{"compound": "V₄Cr₂Mn₃", "space_group": "P-3m1, no. 164", "method": "r2SCAN", "magnetic moment [μB per atom]": 0.00}
{"compound": "MoPt6Ag", "space_group": "P4/mmm", "method": "r2SCAN", "magnetic moment [μB per atom]": 0.00}
{"compound": "HfVAt₆", "space_group": "P-31m, no. 162", "method": "r²SCAN+rVV10", "magnetic moment [μB per atom]": 0.00}
{"compound": "YScRu₄", "space_group": "F-43m, no. 216", "method": "r2SCAN", "magnetic moment [μB per atom]": 0.10}
{"compound": "V₆CrAl", "space_group": "Amm2, no. 38", "method": "r2SCAN", "magnetic moment [μB per atom]": 0.00}
{"compound": "EuAcCl₄", "space_group": "C2/c, no. 15", "method": "r²SCAN+rVV10", "magnetic moment [μB per atom]": 1.18}
{"compound": "CrFe₄", "space_group": "Fmmm, no. 69", "method": "r2SCAN", "magnetic moment [μB per atom]": 1.88}
{"compound": "Ba4SrMo3O12", "space_group": "Immm", "method": "r²SCAN+U", "magnetic moment [μB per atom]": 0.00}